Calculated properties

Formula, Space group, Case, Functional, Remark, net magnetic moment of the simulation cell (spin only) [μ_B], Highest spin moment of any atom [μ_B]
ordered In0.25Ga0.75Se, "P6_3mc, no. 186", "cadmium-on-gallium substitution (CdGa) (site 3 of 3), 1 in 18", r2SCAN+D3(BJ), doubtful, 0.125, 0.019